Simulation summary

amorphous In-Ga-Zn oxide (In:Ga:Zn = 1:1:4), O atom (bonded to 1 In and 3 Zn; 3.95 Å from the defect) at interstitial H (charge -1; as a hydroxyl; nearest metals Zn at 2.4 Å, Zn at 2.5 Å, Ga at 2.5 Å, Ga at 2.8 Å and In at 3.2 Å)
functional: r2SCAN
remark: not checked against measurements; a learned potential made the glass; it may ionize in a larger cell; metals trap two of the electrons, and in HSE06 such forms are almost never as stable as charge +1; includes a lasting rearrangement of the glass; without the cell's charged background, about 0.2 eV higher per unit of positive charge; with the core hole its sign may differ
O 1s BE shift (initial state only) vs. mean O BE of the defect-free film: -0.06 eV
defect-induced initial-state shift in the O 1s binding energy of the same atom: -0.16 eV

amorphous InGaZnO4, In atom (bonded to 5 O; 2.87 Å from the defect) at interstitial H (charge +1; as a hydroxyl; nearest metals Ga at 2.5 Å, In at 2.6 Å, In at 2.7 Å, In at 2.9 Å and Ga at 2.9 Å)
functional: HSE06 on r²SCAN geometries
remark: such values missed their lab check, which had only other elements; a learned potential made the glass; includes a lasting rearrangement of the glass
¹¹⁵In NQCC (C_Q): -218 MHz